DFT results

r2SCAN gives an O atom (bonded to 2 Ga and 1 Zn; to 2 Ga and 2 Zn without the defect; 2.71 Å from the defect) at an O vacancy holding two H (charge 0; as two H on metals; the missing O was bonded to 1 In, 1 Ga and 2 Zn; nearest metals Zn at 1.9 Å, Zn at 2.0 Å, In at 2.2 Å, Ga at 2.3 Å and Ga at 3.6 Å) in a-In–Ga–Zn–O with cation ratio In:Ga:Zn = 1:4:1 (remark: not checked against measurements; a learned potential made the glass; includes a lasting rearrangement of the glass; with the core hole its sign may differ) a ΔE_B(O 1s, initial state) with respect to the pristine-film O average of 0.25 eV and an O 1s binding energy shift without final-state effects, relative to the same atom in the absence of the defect of -0.17 eV.